Calculated properties

Calculations on the reaction C5HF6O2* + H* → Hhfac at a full inhibitor layer of hexafluoroacetylacetone (enol) (bound by Hhfac + NH2* → C5HO2F6* + NH3; 1.7 per nm²) on amorphous Si3N4 with 4.3 NH2 and 4.3 NH per 100 Å² of surface (1.16 nm² cell) with r2SCAN+rVV10 (remark: its edge-sharing tetrahedra may be unusually reactive; one patch of a glass that a learned potential made; the slab has a lower form) yield a final-state (FS) bond length of the new N–Si bond of 1.80 Å.

Calculations on the reaction NH3(g) + H* → NH2* + H2(g) (exchange with a surface group; the two bonds swap partners) at a surface Si atom at a step's edge on H-covered 4H-SiC(000-1) with bilayer steps (2.62 nm² cell) with r2SCAN+rVV10 yield a formed N-Si bond length in the final state (FS) of 1.72 Å.

With r2SCAN+rVV10, we obtain for the reaction NH3(g) → NH2* + H* (dissociative adsorption; NH2 goes to the Si atom and H to the Ge atom) at neighbouring atoms of two dimers in one row (bare Si and bare Ge) on clean Si(001)-2x1 (2.36 nm² cell) (remark: a state with two lone dangling bonds may have a lower, spin-polarized form) a formed N-Si bond length in the final state (FS) of 1.73 Å and a formed H-Ge bond length in the final state (FS) of 1.53 Å.

Calculations on the reaction Mo(MeCp)(CO)2(NO) → MoC8H7NO3* (in which the surface's Si-Si bond parts; Mo(MeCp)(CO)2(NO) = dicarbonyl(methylcyclopentadienyl)(nitrosyl)molybdenum) on Si(100)-(2×1) with H-Si-Si-H surface dimers (one H per dimer atom) (1.18 nm² cell) with r2SCAN+rVV10 (remark: other bonds change too) yield a length of the new N-Si bond in the product (shorter of two) of 1.81 Å and a length of the new N-Si bond in the product (longer of two) of 1.82 Å.